VY2O5 [C2/c, No. 15] by r²SCAN+rVV10 (remark: doubtful: it includes the strain energy of another functional's geometry) → energy of formation -3.47 eV/atom
PtNiO3 [R-3, No. 148] by DFT-PBEsol (remark: not the ground state) → energy of formation -0.60 eV/atom
Ni2Pd2PtFe5 [P4mm, No. 99] by MACE-MPA-0 (machine-learned potential) → energy of formation -0.06 eV/atom
SnTi4C2Se [P-6m2, No. 187] by DFT-HSE06 (remark: doubtful: it includes the strain energy of another functional's geometry) → energy of formation -1.03 eV/atom
ZrLaAs [P4/nmm, No. 129] by DFT-r2SCAN → energy of formation -1.13 eV/atom
TaNb3Ru4 [I4/mmm] by optPBE-vdW → energy of formation -0.23 eV/atom
Sn3TaS8 [C2/m, No. 12], two-dimensional (2D) nanosheet, 1L by MACE-MPA-0 (machine-learned potential) (remark: doubtful: it includes the strain energy of another functional's geometry) → energy of formation -0.52 eV/atom
MnLiRb2H6 [P-3m1, No. 164] by DFT-PBEsol → energy of formation -0.22 eV/atom
LaY5As6 [C2/m] by BEEF-vdW (remark: doubtful: it includes the strain energy of another functional's geometry) → energy of formation -1.53 eV/atom
PdRb2Cl3I [Amm2, No. 38] by DFT-HSE06 → energy of formation -1.46 eV/atom
Ir2Ba2SO3 [Pm, No. 6] by vdW-DF-cx → energy of formation -1.60 eV/atom
Pb7SnS2Se2Te4 [I4mm, No. 107] by DFT-PBEsol → energy of formation -0.41 eV/atom
Ga4In2P3Sb3 [P3m1, No. 156] by MACE-MPA-0+D3(BJ) (machine-learned potential) → energy of formation -0.12 eV/atom
HgLiKF6 [P312, No. 149] by PET-MAD-S 1.6 (machine-learned potential) → energy of formation -1.96 eV/atom
CdMn2Br6 [C2/m], sheet, 1 layer by rev-vdW-DF2 → energy of formation -0.94 eV/atom
LaO [I-43m, No. 217] by TM (remark: doubtful: it includes the strain energy of another functional's geometry) → energy of formation -2.84 eV/atom